| Compound | Space group | measured | Theory | Remark | Calculated electronic band gap [eV] |
|---|---|---|---|---|---|
| Ir₅TaW₄ | #123 | - | r2SCAN meta-GGA | - | 0.0 |
| SrNiSn3 | I4mm | band gap = 0 eV (a metal, no gap) | r2SCAN meta-GGA | - | 0.0 |
| Ga₃N₃OZn | #1 | - | HSE06 hybrid DFT | - | 1.5 |
| potassium ferrate(V) | #62 | - | HSE06 hybrid DFT | - | 2.0 |
| I₂K₄S | #139 | - | r2SCAN+rVV10 | - | 1.9 |
| BaNiS₂ | #63 | - | r2SCAN meta-GGA | - | 0.1 |
| Ba₂BiInTe₅ | #36 | - | HSE06 hybrid DFT | - | 1.4 |
| Pr(NO₃)₃·6H₂O | #2 | - | HSE06 hybrid DFT | 4f levels left out | 5.4 |